{"compound": "hexagonal Pd2FeCrP2", "space_group": "P-62m", "system": "fixed CrFeNi2P2 cell", "method": "PBE", "DOS within ~0.4 eV of E_F [states/eV per atom]": 0.678, "spin polarization around the Fermi energy [%]": -19.25, "largest atomic spin magnetic moment [μB]": 1.738}
{"compound": "orthorhombic PtSi", "space_group": "Pnma", "system": "at 12 GPa", "method": "r²SCAN", "DOS within ~0.2 eV of E_F [states/eV per atom]": 0.214}
{"compound": "monoclinic ZnCdMgO3", "space_group": "Cm", "method": "LDA", "direction-averaged hole mass m_h (harmonic mean) [m_0]": 0.526}
{"compound": "hexagonal Ni5Pd", "space_group": "P-6m2", "method": "PBE", "average volume per atom [Å³/atom]": 12}